Simulation summary

DFT-HSE06 run on hexagonal La2O3 (P-3m1), interstitial H next to interstitial O, charge 0, spin 1/2, about Cs symmetry, nucleus: La with 7 O at 2.30 to 3.00 Å and 1 H at 2.70 Å, 2.54 Å from the atom with the most spin, mean of 2 alike (remark: this charge is never the stable one; the isotropic part lacks core polarization) finished: isotropic part of the ¹³⁹La hyperfine tensor = -24.8 MHz, axial component T of the ¹³⁹La A-tensor (A∥ = a_iso + 2T) = -0.87 MHz